Simulation summary

mBEEF predicts that La4Au3Ge (Pmm2, No. 25) has a volume of 27.2 Å³/atom. HSEsol predicts that Al2InGa5As7Sb (Pm, No. 6) (+1% uniaxial strain along [001]) (remark: doubtful: the result may owe much to the strain of another method's geometry) has a calculated smallest direct gap of 0.217 eV. r2SCAN meta-GGA predicts that Sc3Ag2In (P4/mmm, No. 123) has a volume of 20.8 Å³/atom. EAM (force field) predicts that Au2Cu3 (I4/mmm, No. 139) has an elastic constant C11 of 115.3 GPa, an elastic constant C12 of 129.4 GPa, an elastic constant C13 of 126.0 GPa, an elastic constant C33 of 133.3 GPa and an elastic constant C44 of 71.52 GPa.